First-principles data

[r2SCAN] ordered W0.75Mo0.25Si2 (C222, orthorhombic): ΔE_f = -0.23 eV per atom
[PBEsol] Rh6LuSbAs3 (P-6m2, hexagonal): volume per atom = 15.8 Å³/atom
[PBE] BaCl3 (Pm-3m), no spin: ΔE_f = -1.67 eV per atom
[r2SCAN] Co2ScYGe4 (Amm2, orthorhombic), ISPIN = 1: volume per atom = 16.9 Å³/atom
[PBE] VLaN2 (P4/nmm, tetragonal): site magnetic moment (max.) = 0.19 μ_B, magnetization = 0.00 T, magnitude of the spin polarization at the Fermi level = 0.0 %, E(lowest non-FM order) − E(FM) = 0.0 meV per magnetic atom
[r2SCAN+U] Co4MgBaO7 (Imm2, orthorhombic): site magnetic moment (max.) = 2.73 μ_B, magnetization = 0.14 T, E(lowest non-FM order) − E(FM) = -124 meV per magnetic atom
[PBE] Sc4ZrSi5 (Cmcm): ΔE_f = -0.85 eV per atom
[r2SCAN] Ir2Mn6N (P4/mmm, tetragonal): volume per atom = 13.0 Å³/atom